DFT results

amorphous In-Zn oxide (In:Zn = 5:1), In atom (bonded to 5 O; 2.80 Å from the defect) at interstitial H (charge -1; as a hydroxyl; nearest metals Zn at 2.5 Å, Zn at 2.6 Å, In at 2.7 Å, In at 2.7 Å and In at 2.8 Å) by r²SCAN (remark: such values missed their lab check, which had only other elements; a learned potential made the glass; it may ionize in a larger cell; metals trap two of the electrons, and in HSE06 such forms are almost never as stable as charge +1) -> quadrupole coupling C_Q of ¹¹⁵In -304 MHz, field-gradient asymmetry η 0.82
non-crystalline In–Ga–Zn oxide with [In]:[Ga]:[Zn] = 3:1:1, In atom (with a share of the trapped electrons; neighbours O at 2.09, 2.12 and 2.22 Å; nearest metal Ga at 2.74 Å; 1.74 Å from the defect) at an O vacancy with one H 3.6 Å away (charge -1; as H on metal; the missing O was bonded to 3 In; the metals nearest to the vacant site are Ga at 1.7 Å, In at 1.7 Å, In at 2.3 Å, In at 3.1 Å and In at 3.1 Å) by r²SCAN (remark: such values missed their lab check, which had only other elements; a learned potential made the glass; it may ionize in a larger cell; metals trap two of the electrons, and in HSE06 such forms are almost never as stable as charge +1; the sign means little, as η is near 1) -> quadrupole coupling C_Q of ¹¹⁵In 294 MHz, field-gradient asymmetry η 0.93
non-crystalline In2O3, In atom (bonded to 5 O; 3.99 Å from the defect) at an O vacancy with one H 2.5 Å away (charge -1; as H on metal; the missing O was bonded to 3 In; the metals nearest to the vacant site are In at 1.7 Å, In at 2.0 Å, In at 2.5 Å, In at 3.3 Å and In at 4.0 Å) by HSE06 on r²SCAN geometries (remark: such values missed their lab check, which had only other elements; a learned potential made the glass; it may ionize in a larger cell; metals trap two of the electrons, and in HSE06 such forms are almost never as stable as charge +1) -> quadrupole coupling C_Q of ¹¹⁵In 121 MHz
amorphous In-Zn mixed oxide with a molar In-to-Zn ratio of 2:1, In atom (bonded to 6 O; 2.56 Å from the defect) at interstitial H (charge +1; as a hydroxyl; nearest metals Zn at 2.3 Å, In at 2.6 Å, In at 2.7 Å, In at 2.8 Å and In at 3.0 Å) by LAK on r²SCAN geometries (remark: such values missed their lab check, which had only other elements; a learned potential made the glass; the sign means little, as η is near 1) -> quadrupole coupling C_Q of ¹¹⁵In -212 MHz
non-crystalline In–Ga–Zn oxide with [In]:[Ga]:[Zn] = 3:2:1, In atom (bonded to 5 O; to 6 O without the defect; 2.94 Å from the defect) at interstitial H (charge -1; as a hydroxyl; nearest metals Ga at 2.3 Å, In at 2.5 Å, Ga at 2.5 Å, In at 2.6 Å and In at 2.9 Å) by r²SCAN (remark: such values missed their lab check, which had only other elements; a learned potential made the glass; metals trap two of the electrons, and in HSE06 such forms are almost never as stable as charge +1; includes a lasting rearrangement of the glass) -> quadrupole coupling C_Q of ¹¹⁵In -209 MHz, field-gradient asymmetry η 0.54
amorphous In-Ga mixed oxide with a molar In-to-Ga ratio of 2:1, In atom (bonded to 6 O; 3.17 Å from the defect) at interstitial H (charge -1; as H on metal; nearest metals In at 1.9 Å, In at 2.3 Å, Ga at 3.0 Å, Ga at 3.1 Å and In at 3.2 Å) by HSE06 on r²SCAN geometries (remark: such values missed their lab check, which had only other elements; a learned potential made the glass; usually not the lowest form at this charge) -> quadrupole coupling C_Q of ¹¹⁵In 217 MHz
amorphous In-Ga mixed oxide with a molar In-to-Ga ratio of 3:1, In atom (bonded to 5 O; to 6 O without the defect; 2.57 Å from the defect) at an O vacancy holding one H (charge +1; as H on metal; the missing O was bonded to 4 In; nearest metals In at 2.0 Å, In at 2.2 Å, In at 2.4 Å, In at 2.6 Å and In at 3.3 Å) by r²SCAN (remark: such values missed their lab check, which had only other elements; a learned potential made the glass) -> quadrupole coupling C_Q of ¹¹⁵In -163 MHz, field-gradient asymmetry η 0.77
amorphous In-Ga mixed oxide with a molar In-to-Ga ratio of 1:2, In atom (bonded to 6 O; 2.77 Å from the defect) at an O vacancy holding two H (charge 0; as two H on metals; the missing O was bonded to 1 In and 2 Ga; nearest metals Ga at 2.0 Å, Ga at 2.2 Å, In at 2.3 Å, Ga at 2.8 Å and Ga at 3.5 Å) by r²SCAN (remark: such values missed their lab check, which had only other elements; a learned potential made the glass) -> quadrupole coupling C_Q of ¹¹⁵In -202 MHz, field-gradient asymmetry η 0.54
amorphous In-Zn mixed oxide with a molar In-to-Zn ratio of 1:2, In atom (bonded to 5 O and 1 H; to 5 O without the defect; 1.92 Å from the defect) at interstitial H (charge -1; as H on metal; nearest metals Zn at 1.9 Å, In at 1.9 Å, Zn at 1.9 Å, Zn at 3.2 Å and Zn at 3.2 Å) by LAK on r²SCAN geometries (remark: such values missed their lab check, which had only other elements; a learned potential made the glass; usually not the lowest form at this charge; includes a lasting rearrangement of the glass) -> quadrupole coupling C_Q of ¹¹⁵In 280 MHz
amorphous In-Ga-Zn oxide (In:Ga:Zn = 2:3:1), In atom (bonded to 5 O; 3.97 Å from the defect) at an O vacancy holding one H (charge -1; as H on metal; the missing O was bonded to 2 In, 1 Ga and 1 Zn; nearest metals In at 1.7 Å, Zn at 2.2 Å, Ga at 2.3 Å, In at 3.1 Å and Ga at 3.4 Å) by LAK on r²SCAN geometries (remark: such values missed their lab check, which had only other elements; a learned potential made the glass; it may ionize in a larger cell; metals trap two of the electrons, and in HSE06 such forms are almost never as stable as charge +1; the sign means little, as η is near 1) -> quadrupole coupling C_Q of ¹¹⁵In 216 MHz
non-crystalline In–Ga–Zn oxide with [In]:[Ga]:[Zn] = 10:1:1, In atom (bonded to 6 O; 3.80 Å from the defect) at an O vacancy holding one H (charge +1; as H on metal; the missing O was bonded to 4 In; nearest metals In at 2.1 Å, In at 2.1 Å, In at 2.5 Å, In at 2.9 Å and Zn at 3.7 Å) by LAK on r²SCAN geometries (remark: such values missed their lab check, which had only other elements; a learned potential made the glass) -> quadrupole coupling C_Q of ¹¹⁵In 237 MHz
amorphous InGaZnO4 (cooled at 3 K/ps), In atom (bonded to 6 O; 3.48 Å from the defect) at an O vacancy with one H 3.6 Å away (charge -1; as H on metal; the missing O was bonded to 2 In and 1 Zn; the metals nearest to the vacant site are Zn at 1.4 Å, Ga at 1.5 Å, In at 2.4 Å, Zn at 2.9 Å and Zn at 3.5 Å) by LAK on r²SCAN geometries (remark: such values missed their lab check, which had only other elements; a learned potential made the glass; metals trap two of the electrons, and in HSE06 such forms are almost never as stable as charge +1) -> quadrupole coupling C_Q of ¹¹⁵In -126 MHz
amorphous In-Ga-Zn oxide (In:Ga:Zn = 2:1:3), In atom (bonded to 5 O; to 6 O without the defect; 3.57 Å from the defect) at an O vacancy holding one H (charge -1; as H on metal; the missing O was bonded to 2 In and 1 Ga; nearest metals In at 1.9 Å, Ga at 1.9 Å, In at 2.4 Å, Zn at 2.6 Å and Zn at 3.3 Å) by HSE06 on r²SCAN geometries (remark: such values missed their lab check, which had only other elements; a learned potential made the glass; it may ionize in a larger cell; metals trap two of the electrons, and in HSE06 such forms are almost never as stable as charge +1) -> quadrupole coupling C_Q of ¹¹⁵In 171 MHz